First-principles data

## ordered InGa0.5Al0.5S3 (Cm), (010) plane strained biaxially by +3%
DFT (PBEsol) results
mean electron effective mass: 0.52 electron masses